1. L12 Fe3Pt in Pm-3m, In substituting for Fe, 1 in 24: r2SCAN meta-GGA (remark: doubtful: the cells may differ in a second way, such as a distortion that only some of them made, so their differences needn't come from the stated change) substitution energy -0.02 eV
2. magnesium sulphate in I41/amd, (110) facet, 11.6 Å slab: DFT (PBEsol) electron affinity 2.74 eV
3. Al4Mo2Sc in I4/mmm, (101) facet, 12.3 Å slab: r2SCAN meta-GGA E_vac − EF 4.59 eV
4. Cr4V3 in R-3, Mn_Cr (next to 8 Cr), 1/16 substitution: rMS-RPBEl electronic density of states near the Fermi level (within about 0.4 eV) 0.799 states/eV per atom
5. La2Rh4AgSn3 in C222, As substituting for Sn (8-fold site), 1 in 9: r2SCAN meta-GGA a 6.270 Å, b lattice parameter 6.289 Å, c-axis lattice parameter 10.77 Å, ⟨d⟩ from the doped site to its 8 NNs 2.848 Å, change in average atomic volume -0.999 %
6. GaBNP in C2/m, sheet, 3 layers: HISS+SOC (remark: doubtful: the k-points may have missed a band edge, or a crossing of bands) ionisation energy 6.21 eV
7. SnSr4P in P4/mmm, (101) facet, 8.7 Å slab: r²SCAN+D3(BJ)-ATM+SOC (remark: doubtful: it includes the strain energy of another functional's geometry) surface energy per unit area 0.52 J/m2
8. Ca2MgZnBi4 in C2, Au substituting for Zn, 1 in 4: r²SCAN+SOC electronic density of states near the Fermi level (within about 0.4 eV) 0.194 states/eV per atom
9. Ni6PdAgLa4As8 in I-42m: DFT (PBEsol) ΔEf -0.89 eV/atom
10. calcium magnesium dioxide, (010)-cut slab, ~9 Å thick: HSE06 hybrid DFT electron affinity 0.99 eV
11. NiFe3Ta2 in R-3m, Mo_Ta, 1/8 substitution: DFT (PBEsol) electronic density of states near the Fermi level (within about 0.4 eV) 1.092 states/eV per atom, degree of spin polarisation around EF 9.16 %, M_tot per cell 12 μ_B, maximum local spin moment 1.262 μ_B
12. mitrofanovite Pt3Te4, Ir_Pt (next to 3 Pt and 3 Te), 1/12 substitution: MS-B86bl (remark: doubtful: it includes the strain energy of another functional's geometry) substitution energy 0.95 eV
13. Hg2CdS2Se in Cmc21, (010) facet, 7.3 Å slab: PBEsol+D3(BJ) electron affinity 4.28 eV
14. Ga2ZnSe2S2 in P-42m: DFT (PBEsol) ΔEf -0.67 eV/atom
15. Sc6CN2 in C2/m: r2SCAN meta-GGA average volume per atom 16.5 Å3/atom
16. ordered Sn0.25Si0.75 in Cm: HISS+SOC calculated electronic band gap 0.84 eV
17. ordered Ge0.4Si0.6 in I-4m2, neutral Si_i, 30-atom host supercell: TPSS calculated ε(lowest unoccupied) − ε(highest occupied) 0.000 eV
18. Bi2OS2 in C2/m, sheet, 1 layer: r²SCAN+rVV10 (remark: doubtful) hole effective mass (harmonic mean over directions) 1.162 m_e
19. BaO6Cl2 in Fdd2, (010) facet, 10.0 Å slab: DFT (PBEsol) ionisation energy 7.21 eV
20. ZnCuRh2Sc4 in R-3m, neutral Va_Zn, 32-atom supercell, referenced to the pure elements: DFT-LDA (remark: doubtful: it includes the strain energy of another functional's geometry) E_form 1.21 eV
21. In7As3Sb4 in R3m, Sn_Sb (site 4 of 4), doped with 8.33% tin: HSE06 hybrid DFT (remark: doubtful) M_tot per cell 0.496 μ_B, maximum local spin moment 0.042 μ_B
22. Pt3Co, (111)-cut slab, around 11 angstroms thick, outermost cobalt swapped out for iron: DFT-LDA net magnetization 0.80 μ_B/atom
23. rock-salt PbTe in Fm-3m, Re substituting for Pb, 6.25% Re: r²SCAN+rVV10 (remark: doubtful: the cell isn't fully relaxed) M_tot per cell 1.192 μ_B, maximum local spin moment 0.995 μ_B
24. LaSc5Zn4 in P4/mmm, (101) surface, 6.5 Å film: vdW-DF3-opt2 electronic density of states near the Fermi level (within about 0.2 eV) 1.355 states/eV per atom
25. BaPbHgO2Br2 in Cm, (010) surface, 6.2 Å film: HSE06 hybrid DFT calculated minimum direct energy gap 3.840 eV
26. La7Bi3N2 in Cmmm: BEEF-vdW (remark: doubtful: it includes the strain energy of another functional's geometry) ΔEf -0.96 eV/atom
27. Ru2LiNaO6 in C2: r2SCAN meta-GGA electronic density of states near the Fermi level (within about 0.4 eV) 0.450 states/eV per atom
28. SnY2C in P63/mmc, (11-20) facet, 5.4 Å slab: r2SCAN meta-GGA average distance from each atom to its closest neighbor 2.502 Å, film thickness t from the outermost nuclear positions 3.479 Å, closest atom–atom distance 2.291 Å
29. VMoS3Se in Pm: PET-OMat-S (machine-learned potential) (remark: doubtful: it includes the strain energy of another functional's geometry) ΔEf -0.83 eV/atom
30. WSSe in Pmma, sheet, 1 layer: r²SCAN+D3(BJ) average distance from each atom to its closest neighbor 2.444 Å, thickness t measured between outermost atomic centres 3.363 Å, a 3.235 Å, b lattice parameter 5.598 Å
31. BiCaBa2O6 in R-3, neutral Va_Ba, 30-atom host supercell: r2SCAN meta-GGA average outward breathing displacement of the defect's nearest neighbours 0.183 Å, maximum displacement of a host atom from its unrelaxed position 0.200 Å
32. Y3Ag2Al in P4/mmm, Zn substituting for Ag, 1 in 8: DFT (PBEsol) substitution energy 0.00 eV